DFT results

La₂O₃ glass, reaction La-O + CH3OH → La-OCH3 + H-O of one molecule with one La-O bond, at one 2.48 Å bond picked as typical, with the attacked La bonded to 7 O, and the leaving O to 4 La at angles of 93°, 98° and 103° to the bond, in the product by r2SCAN+rVV10 (remark: a learned potential made the glass; other bonds change too; the molecule falls apart with no barrier; the attacked bond doesn't fully break) => distance from the attacked La to the leaving O 2.69 Å, distance from the attacked La to the molecule's O 2.79 Å, distance from the molecule's O to the transferred H 1.75 Å, distance from the leaving O to the transferred H 0.98 Å
La₂Hf₂O₇ glass, reaction La-O + NH3 → La-NH2 + H-O of one molecule with one La-O bond, at one 2.43 Å bond picked for a low transition state, with the attacked La bonded to 5 O, and the leaving O to 1 Hf and 2 La at angles of 118° and 129° to the bond, with the molecule beside it, before it reacts by r2SCAN+rVV10 (remark: a learned potential made the glass; other bonds change too) => distance from the attacked La to the leaving O 2.55 Å, distance from the attacked La to the molecule's N 2.92 Å, distance from the molecule's N to the transferred H 1.04 Å, distance from the leaving O to the transferred H 1.76 Å